Computed values

Crystal  Symmetry  Theory  Remark  Result
SrAg2Ga6  Immm  DFT-r2SCAN  -  Sr-4d N(EF) per eV per Sr atom 0.20; Ag-4d N(EF) per eV per Ag atom 0.093; Ga-4s N(EF) per eV per Ga atom 0.032; Ga-4p N(EF) per eV per Ga atom 0.37
Co2ZnZr2  Immm  DFT-r2SCAN  -  principal EFG component Vzz at the Zr site 1.97 ×10²¹ V/m²; (Vxx − Vyy)/Vzz at the Zr site 0.39; absolute value of the nuclear quadrupole coupling constant of zirconium 8.38 MHz; frequency of the uppermost Zr NQR line 2.44 MHz; principal EFG component Vzz at the Co site -0.92 ×10²¹ V/m²; (Vxx − Vyy)/Vzz at the Co site 0.94
HfMg5Pd4  P4/mmm  DFT-r2SCAN  -  magnetization M 0.0 μB per atom
CsO3YZn  Cmcm  DFT-r2SCAN  -  cell volume per atom 18 A^3/atom
Ga2InSc2  P4/mbm  DFT-r2SCAN  -  imaginary dielectric function ε2 (interband only) at 3 eV 14; imaginary dielectric function ε2 (interband only) at 5 eV 11
Cl6InPbSc  P312  r²SCAN shifted to the HSE06 gap+SOC  -  refractive index in the long-wavelength limit 1.94; ion-clamped dielectric constant 3.78; optical constant n at 589 nm 2.02; long-wavelength refractive-index anisotropy 0.060; optical anisotropy Δn (589 nm) 0.069; Abbe no. 17
B2Rh3Sr  P6/mmm  DFT-r2SCAN  -  Rh 4d orbital occupancy per atom 8.3; centre of gravity of the occupied Rh 4d states with respect to the Fermi energy -3.24 eV; B 2p orbital occupancy per atom 2.4; centre of gravity of the occupied B 2p states with respect to the Fermi energy -4.37 eV
MnO4Ti  P21/c  r²SCAN+U shifted to the HSE06 gap  -  b-axis refractive index at 589 nm 2.76; refractive index at 589 nm for light polarized at 28° to a 2.76; principal refractive index at 589 nm (axis inclined 52° to c) 2.93
MgNpO6Th  P-31c  r²SCAN+U  -  magnetization M 0.0 μB per atom
Cu5Ga7Sc  Imm2  DFT-r2SCAN  -  unscreened intraband plasma energy 4.96 eV; minimum unscreened ħω_p over polarizations 4.74 eV; energy of the lowest plasmon mode 14.99 eV; plasmonic FOM (−Re ε/Im ε) at 633 nm 0.15; solar absorptance αs (opaque) 33 %; luminous transmittance T_lum for a 10 nm thin film 12 %
KO8RhS2  C2/m  DFT-r2SCAN  -  cell volume per atom 13 A^3/atom
Br6ISeTa3  P3m1  r²SCAN+rVV10  -  effective mass of conduction electrons within the a–b plane 8.9 m₀; electron effective mass me* along the c direction 1.2 m₀
AgSr4Zn  P4/mmm  DFT-r2SCAN  -  Ag 4d orbital occupancy per atom 9.9; centre of gravity of the occupied Ag 4d states with respect to the Fermi energy -4.84 eV; Zn 3d orbital occupancy per atom 10; centre of gravity of the occupied Zn 3d states with respect to the Fermi energy -7.17 eV
Pb3SnSe4  P4/mmm  r²SCAN+rVV10  -  small-sphere absorption in water over the 400–700 nm range 5.5 μm²/μm³; small-sphere absorption in water over the 700–1350 nm range 1.4 μm²/μm³
Ba2Ca5  R-3m  DFT-r2SCAN  -  shortest Ca–Ca distance 3.88 angstrom; closest Ba–Ca contact distance 3.91 angstrom
Co2In5Sr  Immm  DFT-r2SCAN  -  magnetization M 0.0 μB per atom
Ag3Ca2Sn4Zn  P-4m2  DFT-r2SCAN  -  mean Bader charge on calcium atoms 1.44 e; mean Bader charge on silver atoms -0.58 e; mean Bader charge on zinc atoms 0.05 e; mean Bader charge on tin atoms -0.29 e
Y2ScAlO  P4/mmm  DFT-r2SCAN  metallic, and in good metals electrons carry most of the heat  Pugh ratio (K/G) 1.57; P-wave velocity VP 6.21 km/s; shear wave velocity 3.64 km/s; average acoustic velocity 4.04 km/s; Debye temperature TD 445 K; minimal lattice thermal conductivity (k_min) 1.0 W/(m K)
Fe4H3O15P3  C2/c  r²SCAN+U shifted to the HSE06 gap  -  E_onset (direct absorption, α = 1/μm) 3.74 eV; calculated blueshift of the absorption onset from the bandgap 0.06 eV; E_onset (direct absorption, α = 10/μm) 3.97 eV; optical absorption coefficient for vertical transitions at a wavelength of 589 nm 0.00 per μm; theoretical maximum power conversion efficiency of a 0.5 μm thick solar cell from direct absorption 0.4 %
Bi3GaTe6  Cmc21  r²SCAN shifted to the HSE06 gap+SOC  -  calculated blueshift of the absorption onset from the bandgap 0.20 eV; E_onset (direct absorption, α = 10/μm) 0.75 eV; optical absorption coefficient for vertical transitions at a wavelength of 589 nm 62 per μm; theoretical maximum power conversion efficiency of a 0.5 μm thick solar cell from direct absorption 8.2 %
BaGa4Ge3  P4/mmm  DFT-r2SCAN  -  CIELAB lightness 83; CIELAB a* (+ red, − green) 3; b* -1; C*ab 3
Ca2FePt4Ge3  P-4m2  DFT-r2SCAN  -  volumetric mass density 10.3 g cm⁻³
CaPt3Al5  Cmcm  DFT-r2SCAN  -  ΔEf -1.0 eV atom⁻¹
iron aluminate  P1  r²SCAN+U  -  effective density of states at the valence band edge at 300 K 1.7e+20 cm^-3; VB1–VB2 splitting in the spin channel of the VBM 0.25 eV; energy separation between the spin-up and spin-down valence-band maxima 0.12 eV
CsCl-type MgRh  -  DFT-r2SCAN  -  free-carrier plasma frequency 7.19 eV; √⟨v_F²⟩ 8.05 ×10⁵ m/s; ρλ 7.74 ×10⁻¹⁶ Ω m²
silver dichromate  C2/m  DFT-r2SCAN  -  conduction-band effective mass 2.30 m₀
LaCuGa2  Cmcm  DFT-r2SCAN  -  La 5d orbital occupancy per atom 2.4; centre of gravity of the occupied La 5d states with respect to the Fermi energy -2.62 eV; La 4f orbital occupancy per atom 0.2; centre of gravity of the occupied La 4f states with respect to the Fermi energy -1.77 eV; Cu 3d orbital occupancy per atom 9.7; centre of gravity of the occupied Cu 3d states with respect to the Fermi energy -3.26 eV
wöhlerite (Ca4FNa2NbO17Si4Zr)  -  DFT-r2SCAN  -  linear pressure coefficient of Eg 16.1 meV/GPa; calculated dE_g/d ln V -1.71 eV; calculated dE_g^dir/d ln V -1.74 eV; bulk modulus B 106 GPa
Mg2Rh4GaGe  P4/mmm  DFT-r2SCAN  -  CIELAB lightness 76; CIELAB a* (+ red, − green) -1; b* 2; C*ab 3
Hf3NRu  Cmcm  DFT-r2SCAN  -  density of states at the Fermi level with spin-orbit coupling 0.81 per eV per atom; E_coh (SOC) 6.89 eV atom⁻¹
CuPd6V2  Fmmm  DFT-r2SCAN  -  magnetization M 0.0 μB per atom
Tl2USb2S6  P-1  r²SCAN+rVV10  -  magnetization M 0.0 μB per atom